We ran rev-vdW-DF2 on Ru(acac)3* → Ru(CH$_{3}$C(O)CHC(CH$_{2}$)O)(acac)2* + H* on Ru(10$\bar{1}$1) (acac: acetylacetonate) (remark: the barrier may be far too high, as the path may not begin at the reactant's lowest pose) and found that its C–H distance in the transition state, breaking bond is 1.46 Å, its rigid-slab imaginary frequency at the first-order saddle point, given as a positive number is 844 cm⁻¹, its net adsorbate charge at the transition state from Bader analysis is -1.72 e and its zero-point energy contribution to the forward activation barrier is -0.09 eV. When the dissociation of adsorbed 1,3-cyclohexadiene into adsorbed cyclo[CH$_{2}$CHCHCHCHCH] and adsorbed H on Rh(111) (chd: 1,3-cyclohexadiene) is calculated with rev-vdW-DF2 (remark: the saddle is mainly another motion than the bond's breaking), the C–H distance in the transition state, breaking bond is 1.14 Å, the rigid-slab imaginary frequency at the first-order saddle point, given as a positive number is 181 cm⁻¹, the net adsorbate charge at the transition state from Bader analysis is -0.09 e and the zero-point energy contribution to the forward activation barrier is -0.03 eV. We ran rev-vdW-DF2 on the decomposition of surface-bound CH$_{3}$CH$_{2}$C(O)CHCHCCHCH to surface-bound CH$_{3}$CH$_{2}$C(O)CCHCCHCH and hydrogen adatom on Mo(110) and found that its C–H distance in the transition state, breaking bond is 1.60 Å, its rigid-slab imaginary frequency at the first-order saddle point, given as a positive number is 968 cm⁻¹, its net adsorbate charge at the transition state from Bader analysis is -2.46 e and its zero-point energy contribution to the forward activation barrier is -0.13 eV. When the reaction Ir(CH2CHCH2)* → Ir(CH2CHCH)* + H* on Ir(211) is calculated with rev-vdW-DF2, the C–H distance in the transition state, breaking bond is 1.59 Å, the rigid-slab imaginary frequency at the first-order saddle point, given as a positive number is 808 cm⁻¹, the net adsorbate charge at the transition state from Bader analysis is -0.11 e and the zero-point energy contribution to the forward activation barrier is -0.16 eV.